{"compound": "CsOsF6", "space_group": "R-3m", "method": "r²SCAN", "magnetic moment per atom [μB/atom]": 0.38}
{"compound": "CrLaSi", "space_group": "#129", "method": "r²SCAN", "magnetic moment per atom [μB/atom]": 0.94}
{"compound": "FeO6Sc2Sr", "space_group": "#148", "method": "MVS", "magnetic moment per atom [μB/atom]": 0.40}
{"compound": "B4Fe2Mn", "space_group": "#71", "method": "LDA", "magnetic moment per atom [μB/atom]": 0.26}
{"compound": "IrNiPd4", "space_group": "#38", "method": "vdW-DF2", "magnetic moment per atom [μB/atom]": 0.43}
{"compound": "MgMnO6Te", "space_group": "#149", "system": "under 4 GPa", "method": "DD-r²SCANH", "remark": "not the ground state", "magnetic moment per atom [μB/atom]": 0.33}
{"compound": "Co4Mo3Sn2", "space_group": "#164", "system": "sheared by +3.38% between the [1-100] and [0001] axes", "method": "r²SCAN+rVV10", "magnetic moment per atom [μB/atom]": 0.81}
{"compound": "VMo2S4Te2", "space_group": "P3m1", "method": "HLE17", "magnetic moment per atom [μB/atom]": 0.13}
{"compound": "schneiderhöhnite (As5Fe4O13)", "method": "PBEsol", "remark": "not the ground state; doubtful: the cell isn't fully relaxed", "magnetic moment per atom [μB/atom]": 0.86}
{"compound": "CoNi2Cu3Al6", "space_group": "Pm", "system": "+4.5% biaxial strain in the (001) plane", "method": "r²SCAN", "magnetic moment per atom [μB/atom]": 0.07}
{"compound": "ZnMnPd6", "space_group": "P4/mmm", "method": "optPBE-vdW", "magnetic moment per atom [μB/atom]": 0.53}
{"compound": "CoNi2", "space_group": "#63", "method": "LDA", "magnetic moment per atom [μB/atom]": 0.94}
{"compound": "AlCr3N2", "space_group": "#194", "system": "lattice fixed to that of Ti3AlN2", "method": "MS0", "magnetic moment per atom [μB/atom]": 1.32}
{"compound": "GaMn2Ru", "space_group": "#123", "system": "under 4 GPa", "method": "r²SCAN", "magnetic moment per atom [μB/atom]": 0.00, "measured": "GaMn2Ru (C1b, F-43m): saturation moment per atom = 0.1 μB (cubic film)"}
{"compound": "FeGeMnO4", "space_group": "#74", "method": "PBE+U", "magnetic moment per atom [μB/atom]": 0.00}
{"compound": "BaO6SrTiV", "space_group": "#216", "system": "lattice fixed to that of SrBaZrVO6", "method": "TPSS", "magnetic moment per atom [μB/atom]": 0.10}